DFT results

DFT (PBEsol) gives CdTe (cadmium telluride) (R3m) a minimum optical phonon frequency ω$_{min}$ at the Γ point (imaginary modes negative) of 20.76 cm⁻¹.

AM05 gives LaPdGe$_{2}$Si (I4mm) a minimum optical phonon frequency ω$_{min}$ at the Γ point (imaginary modes negative) of 99.91 cm⁻¹.

DFT (PBEsol) gives L12 Pt3In (Pm-3m) (+0.75% uniaxial strain along [111]) a minimum optical phonon frequency ω$_{min}$ at the Γ point (imaginary modes negative) of 100.6 cm⁻¹.

DFT (PBEsol) predicts that TaAs (tantalum arsenide) (I4$_{1}$md) has a minimum optical phonon frequency ω$_{min}$ at the Γ point (imaginary modes negative) of 125.3 cm⁻¹.

r2SCAN meta-GGA gives CdPb$_{3}$S$_{3}$Se (R3m) a minimum optical phonon frequency ω$_{min}$ at the Γ point (imaginary modes negative) of 37.42 cm⁻¹.

DFT (PBEsol) gives wurtsalt ZnZrN$_{2}$ (P = 5 GPa) a minimum optical phonon frequency ω$_{min}$ at the Γ point (imaginary modes negative) of 104.9 cm⁻¹.

r2SCAN+D3(BJ) predicts that BeSe (beryllium selenide) (P4/nmm) (-0.5% uniaxial deformation along [100]) has a minimum optical phonon frequency ω$_{min}$ at the Γ point (imaginary modes negative) of 138.2 cm⁻¹.

rVV10 gives AgAuN$_{4}$Te$_{2}$ (P$\bar{1}$) a minimum optical phonon frequency ω$_{min}$ at the Γ point (imaginary modes negative) of 39.70 cm⁻¹.

SevenNet-l3i5 (machine-learned potential) gives CdGdPtGe$_{2}$ (cadmium gadolinium platinum germanide) (I$\bar{4}$m2) a minimum optical phonon frequency ω$_{min}$ at the Γ point (imaginary modes negative) of 31.08 cm⁻¹.

DFT-LDA gives Cs$_{2}$PdH$_{6}$ (cesium palladium hydride) (Fm$\bar{3}$m) a minimum optical phonon frequency ω$_{min}$ at the Γ point (imaginary modes negative) of 61.12 cm⁻¹, a ⟨ε$_{∞}$⟩ of 3.059, a direction-averaged n(0) of 1.749 and a birefringence n$_{∥}$ − n$_{⊥}$ relative to the optic axis of 0.000.

r2SCAN meta-GGA predicts that Li$_{3}$PS$_{4}$ (lithium thiophosphate) (P$\bar{4}$3m) has a minimum optical phonon frequency ω$_{min}$ at the Γ point (imaginary modes negative) of 119.2 cm⁻¹.

DFT (PBEsol) predicts that In$_{2}$Ga$_{5}$As$_{7}$ (indium gallium arsenide) (R3m) has a minimum optical phonon frequency ω$_{min}$ at the Γ point (imaginary modes negative) of 29.07 cm⁻¹.

r2SCAN+D3(BJ) gives HfZrTiTeSe5 (P1) (on the lattice of HfZrTiTeS5) a minimum optical phonon frequency ω$_{min}$ at the Γ point (imaginary modes negative) of 69.19 cm⁻¹.

DFT-LDA gives HfPtGe$_{2}$ (hafnium platinum germanide) (P4/nmm) a minimum optical phonon frequency ω$_{min}$ at the Γ point (imaginary modes negative) of 67.80 cm⁻¹.

SG4 predicts that MoRu$_{3}$Ge$_{2}$ (molybdenum ruthenium germanide) (P4/mmm) has a minimum optical phonon frequency ω$_{min}$ at the Γ point (imaginary modes negative) of 102.2 cm⁻¹.

rVV10 predicts that β-SeO2 (Pmc21) (-0.8% biaxial strain in the (001) plane) has a minimum optical phonon frequency ω$_{min}$ at the Γ point (imaginary modes negative) of 32.55 cm⁻¹.